Simulation summary

Compound	Space group	Case	Functional	Result
antiperovskite InNi<sub>3</sub>N	-	-	r2SCAN	shear modulus 72 GPa; elastic modulus 194 GPa
rhombohedral Pt<sub>2</sub>Ti<sub>5</sub>C<sub>4</sub>	R-3m, rhombohedral	-	r2SCAN	volumetric mass density 8.68 g cm⁻³; atomization energy per atom 6.81 eV/atom; N(E<sub>F</sub>) 0.27 per eV per atom
monoclinic arsenic telluride (As<sub>2</sub>Te<sub>3</sub>)	P2<sub>1</sub>/c, monoclinic	(0 1 0) slab	r²SCAN+rVV10	E<sub>surf</sub> 0.2 J m-2
rhombohedral Bi<sub>7</sub>Na<sub>3</sub>K<sub>3</sub>Te<sub>14</sub>	R-3, rhombohedral	-	r²SCAN+rVV10	enthalpy of formation -0.6 eV/atom